{"formula": "DyAgGe (dysprosium silver germanide)", "sg": "P-62m", "xc": "r2SCAN", "resistivity times mean free path along worst axis [×10⁻¹⁶ Ω m²]": 222}
{"formula": "Ba-Au-Al compound Ba2Au3Al5", "sg": "Ibam", "xc": "r2SCAN", "elastic constant (C44) [GPa]": 45.2, "elastic constant (C55) [GPa]": 33.8, "elastic constant (C66) [GPa]": 41.1}
{"formula": "Zr-In compound Zr2In3", "sg": "Fdd2", "xc": "r2SCAN", "reflectance (450 nm) [%]": 48, "reflectance (550 nm) [%]": 49, "reflectance (633 nm) [%]": 52, "reflectance (650 nm) [%]": 53}
{"formula": "La-Y-Ir compound La3Y2Ir2", "sg": "C2/m", "xc": "r2SCAN", "electrons per atom (filled shells, La 5d)": 2.3, "band centre from the Fermi level (filled shells, La 5d) [eV]": -1.94, "electrons per atom (filled shells, La 4f)": 0.2, "band centre from the Fermi level (filled shells, La 4f) [eV]": -1.93, "electrons per atom (filled shells, Y 4d)": 1.8, "band centre from the Fermi level (filled shells, Y 4d) [eV]": -1.76}
{"formula": "BaGaSi (barium gallium silicide)", "sg": "P-6m2", "xc": "r2SCAN", "quadrupole coupling size (Ga) [MHz]": 2.83, "highest NQR line (Ga) [MHz]": 1.41, "field gradient Vzz (Si) [×10²¹ V/m²]": -1.66, "field gradient's asymmetry (Si)": 0.00}
{"formula": "ZrAg2Zn3", "sg": "P4/mmm", "xc": "r2SCAN", "mean Bader basin volume (Zr) [Å³]": 16.7, "mean Bader basin volume (Ag) [Å³]": 18.1, "mean Bader basin volume (Zn) [Å³]": 15.3}
{"formula": "Sr-Cu-Sn compound Sr2CuSn3", "sg": "Fmmm", "xc": "r2SCAN", "volume [Å³/atom]": 29.7}
{"formula": "CCa5O11Si2", "sg": "P2_1/c", "xc": "r2SCAN", "elastic constant (C44) [GPa]": 56.8, "elastic constant (C55) [GPa]": 48.4, "elastic constant (C66) [GPa]": 34.4, "elastic constant (C15) [GPa]": 9.3, "elastic constant (C25) [GPa]": -0.9, "elastic constant (C35) [GPa]": -2.2}
{"formula": "BaAg2Se2 (barium silver selenide)", "sg": "C2/c", "xc": "r2SCAN+rVV10", "elastic constant (C11) [GPa]": 62.7, "elastic constant (C12) [GPa]": 49.1, "elastic constant (C13) [GPa]": 32.5, "elastic constant (C22) [GPa]": 68.2, "elastic constant (C23) [GPa]": 17.1, "elastic constant (C33) [GPa]": 74.8}
{"formula": "Sr-Ca-Au compound SrCa3Au4", "sg": "P4/mmm", "xc": "r2SCAN", "states at the Fermi level [per eV per atom]": 0.67}
{"formula": "Fe-Rh-Ga compound FeRh6Ga5", "sg": "Cmmm", "xc": "r2SCAN", "electrons per atom (filled shells, Ga 4p)": 2.1, "band centre from the Fermi level (filled shells, Ga 4p) [eV]": -4.79}
{"formula": "Br6CrSb", "sg": "C2", "xc": "r2SCAN+U+rVV10 shifted to the HSE06 gap", "refractive index at 589 nm (nearly perpendicular to the ab plane)": 2.36, "refractive index at 589 nm (at 30° from b)": 2.47, "refractive index at 589 nm (at 31° from a)": 2.47}
{"formula": "C10H12N2OS2", "sg": "P-1", "xc": "r2SCAN+rVV10", "volume [Å³/atom]": 10.0}
{"formula": "Br4CaGe", "sg": "C2/m", "xc": "r2SCAN+rVV10", "electron mass (along b) [m_e]": 0.26, "electron mass (at 4° from [10−1]) [m_e]": 0.81, "electron mass (at 23° from the normal to the ab plane) [m_e]": 1.9}
{"formula": "Ca2Ag2Ga3", "sg": "C2/m", "xc": "r2SCAN", "mean Bader charge (Ca) [e]": 1.36, "mean Bader charge (Ag) [e]": -0.76, "mean Bader charge (Ga) [e]": -0.40}
{"formula": "Ta-Mo compound Ta3Mo8", "sg": "C2/m", "xc": "r2SCAN", "shear modulus [GPa]": 114, "Young's modulus [GPa]": 297, "Poisson ratio": 0.31, "density [g/cm³]": 12.2, "hydrostatic bulk modulus [GPa]": 256, "universal anisotropy index": 0.28}